Simulation summary

tetragonal (P42/nmc) Hf0.5Zr0.5O2 co-doped with Y on 6.25% and Ti on 3.12% of the cation sites, with compensating vacancies on 1.56% of the O sites, zero stress, one Zr15Hf14Y2TiO63 special quasirandom structure (SQS) by LDA (remark: not checked against measurements) => shortest pseudocubic lattice parameter 5.033 Å, second-longest pseudocubic lattice parameter 5.034 Å, longest pseudocubic lattice constant 5.084 Å
dissociative electron ionisation of an isolated SF2Cl molecule giving neutral SF2, Cl⁺ and 2 outgoing electrons by B2GP-PLYP-D3(BJ)//ωB97X-D3(BJ) (remark: not checked against measurements) => thermodynamic threshold (T = 0 K) 13.94 eV
gas-phase reaction LaH2(NH2)⁻ → LaH(NH2)⁻ + H by ωB97M-V//ωB97X-D3(BJ) (remark: not checked against measurements) => 0 K dissociation energy 2.82 eV
bond-breaking step that turns adsorbed Hf(NH2)Cl2 into adsorbed Hf(NH2)Cl plus chlorine adatom on Hf/N-terminated HfN(100) by RPBE//rev-vdW-DF2 => barrier height from the adsorbed reactant to the transition state 0.31 eV
the reaction Al(acac)(CH3)2* → Al(CH3)2* + acac* on Al/Ir-terminated IrAl(110), acac: acetylacetonate by harmonic transition-state theory on RPBE//rev-vdW-DF2 (remark: the saddle has no imaginary mode on a rigid slab; the barrier may be far too high, as the path may not begin at the reactant's lowest pose; DFT didn't follow the whole path) => log10 of the reverse rate constant in s⁻¹ at 300 °C, per site at unit coverages 4.0, log10 of the reactive sticking coefficient at 300 °C -23.1
monoclinic HfO2 (P21/c), Sc on Hf's site next to interstitial H, net spin 1 μB at charge -1 and 0 μB at charge -2 by DD-r2SCAN (remark: one charge is never the lowest (negative U); the pair isn't bound at some charges; such values missed their lab check) => vertical photoionization energy for electron emission from charge state -2 4.94 eV
a free-standing (11-20) film of 10 cation layers cut from wurtzite (P63mc) ZnO, bare by r2SCAN+rVV10 (remark: not checked against measurements) => cation interlayer distance d_1,2, counted from the surface and averaged over the two sides of the slab 1.338 Å, cation interlayer distance d_2,3, counted from the surface and averaged over the two sides of the slab 1.689 Å, cation interlayer distance d_3,4, counted from the surface and averaged over the two sides of the slab 1.585 Å, cation interlayer distance d_4,5, counted from the surface and averaged over the two sides of the slab 1.633 Å, cation interlayer distance d_5,6, counted from the surface and averaged over the two sides of the slab 1.603 Å
a-InGaZnO4 with a surface OH coverage of 6.9 per nm², reaction Ru(tmm)(CO)3 → Ru(tmm)(CO)2* + CO (Ru(tmm)(CO)3 = tricarbonyl(trimethylenemethane)ruthenium) at a full inhibitor layer of (dimethylamino)trimethylsilane (bound by SiMe3(NMe2) + H* → SiC3H9* + C2H7N; 3.4 per nm²), less one molecule per cell,, slab cell with a surface area of 1.16 nm² by HSE06-D3(BJ)//r2SCAN+rVV10 (remark: not checked against measurements; from a constrained structure, not a true saddle; one patch of a glass that a learned potential made; the slab has a lower form) => transition-state energy referenced to the reactants at infinite separation 1.88 eV, ΔE‡ (from the adsorbed state) 2.49 eV, increase in TS energy caused by the inhibitor, relative to the uninhibited surface, each at its best site 1.16 eV
Gd–Si co-doped polar o-phase ZrO2 (Pca2_1) with Gd on 6.25% and Si on 3.12% of cation sites, compensated by vacancies on 1.56% of O sites, unstressed, one Zr29Gd2SiO63 SQS, uniform polarization inversion, SA-type oxygen displacement across the cation planes, Pbcm structure on the path by HSE06 on r2SCAN+rVV10 geometries (remark: 4f levels left out) => calculated energy gap (at the transition state) 5.02 eV
aqueous conversion of [Bi(C3H4N2)(OH)(H2O)5]²⁺ (distorted pentagonal bipyramidal, singlet, ligand bound by 1 ring N, protonated at ring N) to [Bi(C3H4N2)(OH)(H2O)3]²⁺ (square pyramidal, singlet, ligand bound by 1 ring N, protonated at ring N), balanced by liquid water; ligand, in any protonation state: imidazole by LC-ωPBE-D3(BJ)/SMD//B3LYP-D4 with no outer waters (remark: not checked against measurements) => ΔG°(25 °C) -19.8 kJ/mol
α-cristobalite SiO2(101) with 4.9 NH2 per nm², Si atom (in C3H9Si; bonded to 3 C, and to N of the surface) of the adsorbed product of the step N-H* + SiMe3(NMe2) → N-SiMe3* + HNMe2, coverage 0.61 per nm² by r2SCAN ΔSCF on r2SCAN+rVV10 geometries (remark: not checked against measurements; one of several forms of this termination; the surface is metastable, as it has a lower form; the product may have lower forms) => Si 2p3/2 core-level shift (CLS) referenced to Si with one N and 3 C neighbors in the free SiMe3(NMe2) molecule -0.88 eV, initial-state part of the Si 2p3/2 shift (relative to Si bonded to N and 3 C in gaseous SiMe3(NMe2)) -0.28 eV, final-state (screening) part of the Si 2p3/2 shift (relative to Si bonded to N and 3 C in gaseous SiMe3(NMe2)) -0.60 eV
SiHF3 adsorbed on Si-terminated hexagonal MoSi2(10-11) by detailed balance with unit sticking on optB88-vdW//rev-vdW-DF2 (remark: the same calculation in rev-vdW-DF2 missed its lab check on binding energies) => desorption rate constant at 200 °C, log10(k/s⁻¹) 12.3, desorption rate constant at 300 °C, log10(k/s⁻¹) 12.7, desorption rate constant at 400 °C, log10(k/s⁻¹) 12.9
amorphous In-Ga-Zn-O (In:Ga:Zn = 1:3:2), 13 O atoms (those within 4 Å of the defect) at an O vacancy holding one H (charge -1; as H on metal; the missing O was bonded to 3 Ga and 1 Zn; nearest metals Ga at 2.0 Å, Ga at 2.2 Å, Ga at 2.4 Å, Zn at 2.4 Å and Ga at 3.0 Å) by r2SCAN (remark: not checked against measurements; a learned potential made the glass; it may ionize in a larger cell; metals trap two of the electrons, and in HSE06 such forms are almost never as stable as charge +1; includes a lasting rearrangement of the glass; without the cell's charged background, about 0.2 eV higher per unit of positive charge) => average initial-state O 1s core-level binding energy shift relative to the same atoms in the defect-free structure -0.04 eV
pseudomorphic Co/Pd(100) by RPBE (remark: the same calculation in r2SCAN+rVV10 missed its lab check on wetting; the slab's magnetism may be an artefact) => formation energy per atom of monolayer 2 relative to the unstrained bulk metal -0.04 eV, formation energy per atom of monolayer 3 relative to the unstrained bulk metal 0.15 eV, energy per film atom to move the first monolayer from on top of the substrate to just below its top layer -0.61 eV
gas-phase dissociative electron attachment e⁻ + OtBu → tBu + O⁻, parent molecule: tert-butoxyl radical by B2GP-PLYP-D3(BJ)//ωB97X-D3(BJ) (remark: not checked against measurements) => thermodynamic threshold (T = 0 K) 2.42 eV
ordered Hf0.5Zr0.5O2 (Pc), Mg_Hf center, polar orthorhombic phase, Hf and Zr in alternate (001) planes, charge -1, spin 1/2, about C1 symmetry, nucleus: O with 1 Hf at 1.99 Å, 1 Zr at 2.08 Å and 1 Mg at 2.16 Å, 2.67 Å from the atom with the most spin by r2SCAN on HSE06 geometries => e²qQ/h for ¹⁷O -0.74 MHz, ∫(ρ↑ − ρ↓) dV over the atom's Voronoi cell 0.059 electrons